Calculated properties

When trigonal Rb7NaBaCu (P-3m1, #164) is calculated with r²SCAN, the computed Eg is 0.0 eV.

We ran GGA-PBE on orthorhombic AgCuF3 (Pnma, #62) and found that its largest site-resolved magnetic moment is 0.62 μ_B, its saturation magnetisation μ_0M_s is 0.00 T and its ferromagnetic stabilization energy relative to the lowest competing magnetic order is -59 meV per magnetic atom.